formula & case & theory & remark & activation barrier from the separately adsorbed reactants [eV] \\
\hline
IrCl(CO)3* + O* → IrCl(CO)2* + CO2* on Ir(111) (7.8 O/nm² precoverage) & surface cell area 1.03 nm² & RPBE//rev-vdW-DF2 & the barrier may be too high, as the path starts above the reactants' lowest state; the layer rearranges into a higher form than its reference, and a lower one may exist; the barrier may be too low, as DFT didn't follow the whole path; a lower path may have been missed; DFT didn't follow the whole path & 1.14 \\